DFT results

4H-SiC in P63mc, Mg on Si's site next to Ti on Si's site, on the hexagonal site of Si and the quasi-cubic site of Si, net spin 3 μB at charge +1 and 2 μB at charge 0; r2SCAN (remark: the spin is unsure; the pair isn't bound at some charges; one charge would lose its carrier to a band; such values missed their lab check); emission width at 0 K (electron capture at charge +1) 0.31 eV
AlN, Al-site Ta, μ_tot(q = +1) = 1 μB, μ_tot(q = 0) = 2 μB; r2SCAN (remark: such values missed their lab check); emission width at 0 K (electron capture at charge +1) 0.47 eV
α-Al₂O₃ in #167, native Al interstitial, μ_tot(q = +2) = 1 μB, μ_tot(q = +1) = 0 μB; HISS (remark: one charge is never the lowest (negative U); such values missed their lab check); emission width at 0 K (hole capture at charge +1) 0.87 eV
Si, Se substitutional complexed with a Ge substitutional, μ_tot(q = +2) = 0 μB, μ_tot(q = +1) = 1 μB; r2SCAN (remark: such values missed their lab check); emission width at 0 K (electron capture at charge +2) 0.07 eV; emission width at 0 K (hole capture at charge +1) 0.07 eV
HfZrO₄ in #7, interstitial H atom complexed with Hf-site W, M_tot = 1 μ_B at q = +2, M_tot = 2 μ_B at q = +1, metastable state at q = +1; DD-r2SCAN (remark: the pair isn't bound at some charges; such values missed their lab check); emission width at 0 K (electron capture at charge +2) 0.56 eV
GaP, Ga-site Cu, μ_tot(q = -1) = 1 μB, μ_tot(q = -2) = 0 μB; HSE06 (remark: such values missed their lab check); emission width at 0 K (electron capture at charge -1) 0.13 eV; emission width at 0 K (hole capture at charge -2) 0.13 eV
rutile GeO2 in P42/mnm, vanadium (V, which isn't a vacancy) on Ge's site, net spin 0 μB at charge +1 and 1 μB at charge 0; DD-r2SCAN (remark: such values missed their lab check); emission width at 0 K (electron capture at charge +1) 0.63 eV
monoclinic ZrO2 in P21/c, Pb on Zr's site, net spin 0 μB at charge 0 and 1 μB at charge -1; r2SCAN (remark: one charge is never the lowest (negative U); the host also self-traps holes; such values missed their lab check); emission width at 0 K (hole capture at charge -1) 0.55 eV
beta-Si₃N₄, antisite Si on the N sublattice complexed with Si-site B, N sublattice position coordinated by 3 Si atoms, mean separation 1.73 Å, total spin magnetization 0 μB (charge state +2), 1 μB (charge state +1); DD-r2SCAN (remark: such values missed their lab check); emission width at 0 K (electron capture at charge +2) 0.64 eV; emission width at 0 K (hole capture at charge +1) 0.54 eV
monoclinic HfO₂ in #14, O vacancy complexed with Hf-site Ca, O sublattice position coordinated by 3 Hf atoms, mean separation 2.08 Å, total spin magnetization 0 μB (charge state +2), 1 μB (charge state +1), metastable state of the +1 defect; HISS (remark: one charge is never the lowest (negative U); such values missed their lab check); emission width at 0 K (electron capture at charge +2) 0.50 eV